First-principles data

formula; symmetry; system; functional; energy relative to the R3m order with 38% unlike pairs [meV/atom]
Ga₅In₃As₈; R3m; R3m ordering, 12% unlike pairs; DFT (r2SCAN); -1.130